First-principles data

amorphous In-Ga-O with In:Ga = 1:2, O atom (neighbours Ga at 1.86 Å (which has 4 O), Ga at 1.88 Å (4 O), In at 2.10 Å (6 O); 2.23 Å from the defect) at an O vacancy (charge 0; the missing O was bonded to 3 In and 1 Ga; nearest metals In at 1.7 Å, Ga at 2.1 Å, In at 2.3 Å, In at 2.4 Å and Ga at 3.0 Å), convolved with a 1 eV broadening function, energies calibrated on the observed peak of ZnO by r²SCAN with a full core hole (remark: not checked against measurements; a learned potential made the glass) -> cross section at the 1st of 3 maxima in the O K-edge NEXAFS spectrum 1.00 Mb, O K-edge absorption cross section at the 2nd of 3 peaks 0.93 Mb, photoabsorption cross-section σ at the 3rd of 3 O K-edge peaks 0.42 Mb
bare Mo(110), W atom (in Cl2W; bonded to 2 Cl, and to 4 Mo of the surface) of reacted WCl6 (split into Cl2W (on Mo) and 4 × Cl (on Mo)), coverage 0.89 per nm² by RPBE ΔSCF on r²SCAN+rVV10 geometries (remark: not checked against measurements; other products may be lower; less sure for a transition metal in a compound) -> shift in W 4f7/2 core ionisation energy (binding energy plus adsorbate-free surface work function) relative to tungsten attached to 6 Cl in WCl6 gas -7.04 eV
amorphous In-Ga-Zn oxide (In:Ga:Zn = 2:3:1), In atom (bonded to 6 O; 2.82 Å from the defect) at an O vacancy holding two H (charge +2; as one H on metal and a hydroxyl; the missing O was bonded to 2 In and 1 Ga; nearest metals Ga at 1.8 Å, In at 2.1 Å, In at 2.5 Å, Ga at 2.9 Å and Zn at 3.1 Å) by r2SCAN meta-GGA (remark: such values missed their lab check, which had only other elements; a learned potential made the glass) -> C_Q(¹¹⁵In) 213 MHz, η (EFG) 0.89
cubic SrTiO3 (Pm-3m), interstitial Pt by DD-RSH-CAM (remark: a lower state may be missing; spin-orbit coupling matters here, and is left out; less sure for a partly filled d or f shell; this method missed its lab check) -> (2+/+) defect level above the top of the valence band 4.08 eV, (2+/+) defect level below the bottom of the conduction band 0.19 eV